Calculated properties

* gas-phase abstraction Pt(MeCp)(CH3)3 + O → Pt(MeCp)(CH2)(CH3)2 + OH: ωB97M-V//ωB97X-D3(BJ) Eckart tunneling coefficient of the highest-lying transition state at 100 °C 0.82, Eckart tunneling coefficient of the highest-lying transition state at 200 °C 0.84, Eckart tunneling coefficient of the highest-lying transition state at 300 °C 0.86, Eckart tunneling coefficient of the highest-lying transition state at 400 °C 0.87
* gas-phase ligand exchange Rh(acac)(cod) + SiH2I2 → Rh(cod)I + SiH2IOC(CH3)(CHC(CH3)(O)), acac: acetylacetonate, cod: 1,5-cyclooctadiene: ωB97M-V//ωB97X-D3(BJ) Eckart tunneling coefficient of the highest-lying transition state at 100 °C 1, Eckart tunneling coefficient of the highest-lying transition state at 200 °C 1, Eckart tunneling coefficient of the highest-lying transition state at 300 °C 1, Eckart tunneling coefficient of the highest-lying transition state at 400 °C 1
* Ni(tmeda)Cl2 + F → Ni(CH3N(CH3)CH2CHN(CH3)CH3)Cl2 + HF in the gas phase, tmeda: tetramethylethylenediamine: ωB97M-V//ωB97X-D3(BJ) (remark: spin-contaminated) Eckart tunneling coefficient of the highest-lying transition state at 100 °C 1, Eckart tunneling coefficient of the highest-lying transition state at 200 °C 1, Eckart tunneling coefficient of the highest-lying transition state at 300 °C 1, Eckart tunneling coefficient of the highest-lying transition state at 400 °C 1
* the gas-phase protolysis Ni(CH2CHCH2)Cp + CH3C(O)OH → Ni(CH2CHCH2)(CH3C(O)O) + CpH: ωB97M-V//ωB97X-D3(BJ) Eckart tunneling coefficient of the highest-lying transition state at 100 °C 4.9, Eckart tunneling coefficient of the highest-lying transition state at 200 °C 2.6, Eckart tunneling coefficient of the highest-lying transition state at 300 °C 1.9, Eckart tunneling coefficient of the highest-lying transition state at 400 °C 1.6
* protonolysis reaction WO(CH3O)2Cl2(g) + CH3OH(g) → WO(CH3O)3Cl(g) + HCl(g): ωB97M-V//ωB97X-D3(BJ) Eckart tunneling coefficient of the highest-lying transition state at 100 °C 1, Eckart tunneling coefficient of the highest-lying transition state at 200 °C 1, Eckart tunneling coefficient of the highest-lying transition state at 300 °C 1, Eckart tunneling coefficient of the highest-lying transition state at 400 °C 1
* gas-phase protolysis Sc(Me-amd)Cp2 + HCOOH → Sc(Me-amd)(HCOO)Cp + CpH, Me-amd: N,N'-dimethylacetamidinate: ωB97M-V//ωB97X-D3(BJ) Eckart tunneling coefficient of the highest-lying transition state at 100 °C 3.4, Eckart tunneling coefficient of the highest-lying transition state at 200 °C 2.1, Eckart tunneling coefficient of the highest-lying transition state at 300 °C 1.7, Eckart tunneling coefficient of the highest-lying transition state at 400 °C 1.5
* gas-phase ligand exchange VOCl3 + Al(N(CH3)2)3 → VO(N(CH3)2)Cl2 + Al(N(CH3)2)2Cl: ωB97M-V//ωB97X-D3(BJ) Eckart tunneling coefficient of the highest-lying transition state at 100 °C 1, Eckart tunneling coefficient of the highest-lying transition state at 200 °C 1, Eckart tunneling coefficient of the highest-lying transition state at 300 °C 1, Eckart tunneling coefficient of the highest-lying transition state at 400 °C 1
* protonolysis reaction SnClI3(g) + HI(g) → SnI4(g) + HCl(g): ωB97M-V//ωB97X-D3(BJ) Eckart tunneling coefficient of the highest-lying transition state at 100 °C 1.3, Eckart tunneling coefficient of the highest-lying transition state at 200 °C 1.2, Eckart tunneling coefficient of the highest-lying transition state at 300 °C 1.1, Eckart tunneling coefficient of the highest-lying transition state at 400 °C 1.1